First-principles data

Al$_6$Ag$_2$As$_3$PTe$_4$ (Fmm2, #42) by HISS (remark: doubtful: it includes the strain energy of another functional's geometry) -> formation energy referenced to the P-4m2 phases of AgAl$_3$As$_2$Te$_2$ and AgAl$_3$P$_2$Te$_2$ 0.901 meV atom⁻¹